Computed values

Mg 6-atom cluster on α-cristobalite SiO2(101) with 4.9 F per square nanometre, lowest-lying isomer found, unreacted with the support; rev-vdW-DF2 (remark: the same calculation in r2SCAN+rVV10 missed its lab check); Eb/n relative to isolated adatoms (positive = attractive): 0.22 eV; adatom detachment energy (one atom, final state an isolated adatom): 0.30 eV; formation energy per atom relative to the bulk metal: 1.01 eV; average energy per atom needed to remove all atoms of the cluster from the surface to vacuum as free atoms: 0.36 eV; ΔE of fission into supported clusters of size 4 and 2: 0.49 eV; ΔE of fission into supported clusters of size 3 and 3: 0.89 eV